Task: estimate the TASK result for an O vacancy in the near-interface region of SiO2 on polar-face 4H-SiC (in a-SiO2 3.1 Å from interface 1, the Si-face 4H-SiC(0001)/a-SiO2 interface) (remark: one site in one model; shallow levels aren't counted).
Answer: q(E_F = E_VBM), 4H-SiC 2 e and equilibrium defect charge with E_F aligned to the bottom of the conduction band of 4H-SiC 0.00 e